DFT results

1. AsP5 [Cm]: r2SCAN+D3(BJ) mean bond length at the P site for 3-fold coordination 2.255 Å